Computed values

crystal; case; functional; remark; result
F on O's site in a stack of amorphous SiO2 between Ru(0001) electrodes with 1.1 more O per nm²; 4.6 Å from the electrode's outer plane at interface 1, in the amorphous SiO2, at a site bonded to 2 Si, 10.5×10¹³ per cm²; DFT-r2SCAN; "one site in one model; includes a wider rearrangement of the stack; not checked against measurements"; defect formation energy, E_F set by the metal electrode, μ from the total energies of the F2 and O2 molecules 1.96 eV
N on O's site in a stack of orthorhombic Hf0.5Zr0.5O2 between TiN(111) electrodes with 5.6 more O per nm²; 1.3 Å from the electrode's outer plane at interface 2, at a site bonded to 3 Ti + 1 Zr, 6.3×10¹³ per cm²; DFT-HSE06; "one site in one model; run without spin; not checked against measurements"; defect formation energy, E_F set by the metal electrode, μ from the total energies of the N2 and O2 molecules 2.17 eV
V_O in the m-HfO2(010)/Mo(110) stack (two Mo(110) electrodes, O excess of 5.6 nm⁻²); interface 1, m-HfO2 side, 9.8 Å from the electrode's surface plane, site bonded to 3 Hf, 9.4×10¹³ /cm²; LAK; "one site in one model; not checked against measurements"; "E_f at the electrode's E_F (O2 molecule reference) 6.76 eV; E_scav(O), this site → interstitial in the electrode interior (negative = exothermic) 6.10 eV; E(O moved to nearer interface) − E(O at this site) 2.95 eV"
Ti vacancy in a stack of monoclinic ZrO2(010) between TiN(001) electrodes with 5.5 more O per nm²; outermost electrode layer at interface 1, site coordinated by 5 N + 1 O, 9.2×10¹³ cm⁻²; DFT-r2SCAN; "one site in one model; not checked against measurements"; formation energy at the electrode's Fermi level (against hcp Ti) 4.44 eV
substitutional Al at the Ti site in an amorphous SiO2 stack between TiN(001) electrodes with 1.7 extra O/nm²; interface 1, electrode-side interfacial plane, coordination 5 N, 8.6×10^13 cm^-2; DFT-r2SCAN; "one site in one model; not checked against measurements"; formation energy with E_F pinned to the electrode's Fermi level, against fcc Al and hcp Ti 1.84 eV
Al on Ru's site in a stack of amorphous HfO2 between Ru(0001) electrodes; in the electrode's outer plane at interface 1, at a site bonded to 1 Hf + 9 Ru, 10.5×10¹³ per cm²; DFT-PBEsol; "one site in one model; not checked against measurements"; formation energy with E_F pinned to the electrode's Fermi level, against fcc Al and hcp Ru -1.16 eV
Al at N's lattice site in an m-HfO2(010) stack between TiN(001) electrodes, excess O 3.7 nm⁻²; interface 1, 2.4 Å from the electrode's outer plane, site bound to 5 Ti, 9.4×10¹³ /cm²; DFT-HSE06; "one site in one model; the defect moves or rebonds away from this site; includes a wider rearrangement of the stack; a hybrid's energy for a metal is a doubtful reference; not checked against measurements"; formation energy at the electrode's Fermi level (against fcc Al and N2 molecules) 2.15 eV
Nb on Al's site in a stack of amorphous Al2O3 between Mo(110) electrodes with 6.2 more O per nm²; interface 1, 2.1 Å from the electrode's outer plane, site bound to 5 O, 8.9×10¹³ /cm²; DFT-r2SCAN; "one site in one model; not checked against measurements"; formation energy at the electrode's Fermi level (against bcc Nb and fcc Al) 1.50 eV
W vacancy in a stack of amorphous HfO2 between W(110) electrodes with 6.2 more O per nm²; outermost electrode layer at interface 1, site coordinated by 2 O + 6 W, 8.8×10¹³ cm⁻²; DFT-PBEsol; "one site in one model; includes a wider rearrangement of the stack; not checked against measurements"; formation energy at the electrode's Fermi level (against bcc W) 0.89 eV
O_i defect in a TaN(001)/a-HfO2/TaN(001) capacitor stack with an added O areal density of 4.8 nm⁻²; separation of 2.2 Å from the electrode's top atomic plane facing interface 1, areal concentration 8.0×10¹³ cm⁻²; DFT-HSE06; "one site in one model; not checked against measurements"; E_f at the electrode's E_F (O2 molecule reference) -3.20 eV
substitutional N on the O site in the W(001)/orthorhombic Hf0.5Zr0.5O2/W(001) stack; 1.9 angstrom from the electrode's outer atomic plane at interface no. 1, bonding partners 2 Hf and 1 W, 7.5×10¹³ per square centimetre; DFT-r2SCAN; "one site in one model; not checked against measurements"; defect formation energy, E_F set by the metal electrode, μ from the total energies of the N2 and O2 molecules 2.76 eV
N_i in a supercell of amorphous Al2O3 between TiN(001) electrode slabs; separation of 1.7 Å from the electrode's top atomic plane facing interface 1, areal concentration 8.6×10¹³ cm⁻²; LAK; "one site in one model; includes a wider rearrangement of the stack; not checked against measurements"; E_f at the electrode's E_F (N2 molecule reference) 0.60 eV
N on O's site in a stack of amorphous Al2O3 between Pt(111) electrodes; 1.1 Å from the electrode's outer plane at interface 1, at a site bonded to 2 Al + 1 Pt, 9.9×10¹³ per cm²; DFT-r2SCAN; "one site in one model; the defect moves or rebonds away from this site; includes a wider rearrangement of the stack; not checked against measurements"; defect formation energy, E_F set by the metal electrode, μ from the total energies of the N2 and O2 molecules 3.86 eV
O vacancy in W(110)/a-Al2O3/W(110) with Δn_O = +6.2 nm⁻²; within the amorphous Al2O3 layer, d = 7.5 Å from the electrode's outermost plane, interface 1, 3 Al neighbours, 8.8×10¹³ cm^-2; DFT-HSE06; "one site in one model; includes a wider rearrangement of the stack; a lone defect's would differ; not checked against measurements"; "E_f at the electrode's E_F (O2 molecule reference) 5.40 eV; E_scav(O), this site → interstitial in the electrode interior (negative = exothermic) 6.16 eV; E(O moved to nearer interface) − E(O at this site) 1.22 eV"
an O vacancy in a stack of amorphous SiO2 between Mo(110) electrodes with 1.8 more O per nm²; 6.1 Å from the electrode's outer plane at interface 2, in the amorphous SiO2, at a site bonded to 2 Si, 8.9×10¹³ per cm²; LAK; "one site in one model; includes a wider rearrangement of the stack; not checked against measurements"; "E_f at the electrode's E_F (O2 molecule reference) 4.80 eV; E_scav(O), this site → interstitial in the electrode interior (negative = exothermic) 3.78 eV"
Cl on O's site in a stack of amorphous Al2O3 between TaN(001) electrodes with 4.8 more O per nm²; 2.0 Å from the electrode's outer plane at interface 1, at a site bonded to 2 Al + 1 Ta, 8.0×10¹³ per cm²; LAK; "one site in one model; not checked against measurements"; defect formation energy, E_F set by the metal electrode, μ from the total energies of the Cl2 and O2 molecules 3.89 eV
O interstitial in an Pt(111)-electroded amorphous ZrO2 stack; separation of 0.9 Å from the electrode's top atomic plane facing interface 2, areal concentration 9.9×10¹³ cm⁻²; LAK; "one site in one model; run without spin; not checked against measurements"; E_f at the electrode's E_F (O2 molecule reference) -1.07 eV
O vacancy (V_O) in an MIM stack of amorphous HfO2 with Pt(111) electrodes; within the amorphous HfO2 layer, d = 7.9 Å from the electrode's outermost plane, interface 2, 3 Hf neighbours, 9.9×10¹³ cm^-2; DFT-r2SCAN; "one site in one model; includes a wider rearrangement of the stack; a lone defect's would differ; not checked against measurements"; "E_f at the electrode's E_F (O2 molecule reference) 3.71 eV; E_scav(O), this site → interstitial in the electrode interior (negative = exothermic) 4.73 eV; E(O moved to nearer interface) − E(O at this site) 2.16 eV"
TaC(001)/m-HfO2(001)/TaC(001) stack with an interstitial N; separation of 2.0 Å from the electrode's top atomic plane facing interface 1, areal concentration 7.5×10¹³ cm⁻²; DFT-r2SCAN; "one site in one model; the defect moves or rebonds away from this site; not checked against measurements"; E_f at the electrode's E_F (N2 molecule reference) -2.17 eV
Si_Ti in a stack of (001)-oriented m-HfO2 between (001)-oriented Ti3AlC electrodes; electrode surface layer at interface 1, site coordination 4 Al + 1 C + 1 O, 7.5×10¹³/cm²; DFT-PBEsol; "one site in one model; includes another atom's leaving its site; not checked against measurements"; formation energy with electrons exchanged at the electrode Fermi level and atoms exchanged with silicon and hcp titanium 1.36 eV